Calculated properties

## wurtzite AlN in P63mc, B on Al's site next to Be on Al's site, charge 0, spin 1/2, about C1 symmetry, nucleus: Al with 4 N at 1.87 to 1.95 Å, 1.95 Å from the atom with the most spin
r²SCAN on HSE06 geometries results
aluminum-27 nuclear quadrupole coupling eQV_zz/h: 5.17 MHz
net unpaired spin inside the atomic Voronoi polyhedron: -0.003 electrons

## alpha-Al2O3 in R-3c, No. 167, Rh substitutional on Al (Rh_Al), charge -1, spin 1/2, about C1 symmetry, nucleus: Al with 6 O at 1.82 to 2.03 Å, 2.76 Å from the atom with the most spin
DFT-HSE06 results
aluminum-27 nuclear quadrupole coupling eQV_zz/h: -1.91 MHz
EFG asymmetry (Vxx − Vyy)/Vzz: 0.47
net unpaired spin inside the atomic Voronoi polyhedron: -0.002 electrons
integrated s spin density inside the atomic PAW sphere: -0.001 electrons
PAW-sphere p spin population of the atom: -0.001 electrons